{"formula": "Ti3ZrSi4", "sg": "Pmmm", "case": "-0.8% biaxial strain in the (010) plane", "xc": "DFT (PBEsol)", "lattice parameter along the a axis [Å]": 3.657, "lattice constant b [Å]": 4.302, "cell length c [Å]": 7.580, "mass per unit volume [g/cc]": 4.834, "mean NN distance [Å]": 2.610, "minimum first-shell coordination distance d_min of Si [Å]": 2.575}